Calculated properties

1. polar o-HfO2 with 6.25% of the cations replaced by Y and 1.56% of the O sites left vacant as compensation, (111) film at 0% biaxial strain, one quasi-random Hf30Y2O63 cell, uniform polarization reversal with oxygen crossing the cation planes, through Pbcm: HSE06 on r2SCAN+rVV10 geometries (remark: not checked against measurements) ferroelectric switching energy barrier 191.4 meV per formula unit
2. Ge/Ti co-substituted Pca2₁ ZrO2 (Ge on 3.12% of cation sites, Ti on 3.12% of cation sites), stress-free, one quasi-random Zr30GeTiO64 cell, uniform polarization reversal with oxygen crossing the cation planes, through Pbcm: LDA (remark: not checked against measurements) ferroelectric switching energy barrier 124.9 meV per formula unit, E_reversed − E_initial (dopants fixed in place) -0.7 meV per formula unit, ½ΔP on switching, c-axis component 70.9 μC/cm2
3. polar o-HfO2 with 6.25% of the cations replaced by La and 1.56% of the O sites left vacant as compensation, (001) film at +1% biaxial strain, one quasi-random Hf30La2O63 cell, uniform polarization reversal through the tetragonal structure: HSE06 on r2SCAN+rVV10 geometries (remark: not checked against measurements; the tetragonal structure is no minimum here, so the path may pass by others) ferroelectric switching energy barrier 77.8 meV per formula unit
4. polar orthorhombic (Pca21) Hf0.25Zr0.75O2 with Gd on 6.25% of the cation sites and compensating vacancies on 1.56% of the O sites, stress-free, one quasi-random Zr23Hf7Gd2O63 cell, uniform polarization reversal with the polar and spacer layers swapping roles: PBEsol (remark: not checked against measurements) ferroelectric switching energy barrier 36.9 meV per formula unit, E_reversed − E_initial (dopants fixed in place) 17.1 meV per formula unit, ½ΔP on switching, c-axis component 48.4 μC/cm2
5. ZrO2:Ce (Pca2₁, Ce on 12.5% of cation sites), (111) film at -2% biaxial strain, one quasi-random Zr28Ce4O64 cell, uniform polarization reversal through the tetragonal structure: r2SCAN+rVV10 (remark: not checked against measurements) ferroelectric switching energy barrier 23.6 meV per formula unit, E_reversed − E_initial (dopants fixed in place) 9.7 meV per formula unit, ½ΔP on switching, c-axis component 51.2 μC/cm2, out-of-plane spontaneous polarization 30.5 μC/cm2
6. Zn-Ti co-doped wurtzite AlN with 16.7% Zn and 16.7% Ti on the cation sites, (0001) film at +3% biaxial strain, one quasi-random Al32Zn8Ti8N48 cell, lowest unconstrained path found for polarization reversal in 48 formula units: r2SCAN+rVV10 (remark: not checked against measurements) ferroelectric switching energy barrier 66.6 meV per formula unit
7. La/Ta co-substituted Pca2₁ ZrO2 (La on 6.25% of cation sites, Ta on 6.25% of cation sites), (001) film at +2% biaxial strain, one quasi-random Zr28La2Ta2O64 cell, uniform polarization reversal through the tetragonal structure: r2SCAN+rVV10 (remark: not checked against measurements; probably an upper bound; the tetragonal structure is distorted) ferroelectric switching energy barrier 19.0 meV per formula unit
8. anion-substituted WZ GaN ([P] = 2.08% of anions), stress-free, Ga48PN47 cell, uniform polarization reversal through the layered hexagonal structure: HSE06 on r2SCAN+rVV10 geometries (remark: not checked against measurements) ferroelectric switching energy barrier 492.3 meV per formula unit
9. cation-substituted wurtzite AlN with 25 Mg and 25 Zr atoms per 100 cation sites and the dopants filling neighboring c-plane layers one at a time, stress-free, Al24Mg12Zr12N48 cell, uniform polarization reversal through the layered hexagonal structure: HSE06 on r2SCAN+rVV10 geometries (remark: not checked against measurements) ferroelectric switching energy barrier 49.5 meV per formula unit
10. polar o-ZrO2 with 6.25% of the cations replaced by Ca and 3.12% of the O sites left vacant as compensation, (111) film at 0% biaxial strain, one quasi-random Zr30Ca2O62 cell, lowest unconstrained path found for polarization reversal in 32 formula units: PBEsol (remark: not checked against measurements; the polar phase is strongly distorted) ferroelectric switching energy barrier 54.1 meV per formula unit
11. wurtzite Al0.67Sc0.33N in which Zn replaces 4.17% of the cations and O replaces 4.17% of the anions, stress-free, one quasi-random Al30Sc16Zn2N46O2 cell, uniform polarization reversal through the layered hexagonal structure: HSE06 on r2SCAN+rVV10 geometries (remark: not checked against measurements) ferroelectric switching energy barrier 86.5 meV per formula unit
12. Sc/W co-substituted Pca2₁ ZrO2 (Sc on 6.25% of cation sites, W on 3.12% of cation sites), stress-free, one quasi-random Zr29Sc2WO64 cell, lowest unconstrained path found for polarization reversal in 32 formula units: r2SCAN (remark: not checked against measurements) ferroelectric switching energy barrier 28.4 meV per formula unit
13. polar orthorhombic (Pca21) HfO2 with Gd on 6.25% of the cation sites and compensating vacancies on 1.56% of the O sites, (111) film at +3% biaxial strain, one quasi-random Hf30Gd2O63 cell, uniform polarization reversal through the tetragonal structure: r2SCAN+rVV10 (remark: not checked against measurements; the tetragonal structure is no minimum here, so the path may pass by others) ferroelectric switching energy barrier 36.5 meV per formula unit, E_reversed − E_initial (dopants fixed in place) 17.0 meV per formula unit, ½ΔP on switching, c-axis component 38.9 μC/cm2, out-of-plane spontaneous polarization 21.9 μC/cm2
14. Ca-Hf co-doped wurtzite GaN with 16.7% Ca and 16.7% Hf on the cation sites, (0001) film at -2% biaxial strain, one quasi-random Ga32Ca8Hf8N48 cell, uniform polarization reversal through the layered hexagonal structure: HSE06 on r2SCAN+rVV10 geometries (remark: not checked against measurements) ferroelectric switching energy barrier 417.4 meV per formula unit
15. wurtzite GaN with Zn on 12.5% of the cation sites and W on 4.17% of the cation sites, stress-free, one quasi-random Ga40Zn6W2N48 cell, uniform polarization reversal through the layered hexagonal structure: r2SCAN+rVV10 (remark: not checked against measurements) ferroelectric switching energy barrier 368.7 meV per formula unit, E_reversed − E_initial (dopants fixed in place) 4.5 meV per formula unit, ½ΔP on switching, c-axis component 131.8 μC/cm2
16. wurtzite Zn0.67Mg0.33O doped with Ce (4.17% of cation sites), charge-compensated by cation vacancies (4.17% of cation sites), stress-free, one quasi-random Zn28Mg16Ce2O48 cell, lowest unconstrained path found for polarization reversal in 48 formula units: PBEsol (remark: not checked against measurements) ferroelectric switching energy barrier 30.7 meV per formula unit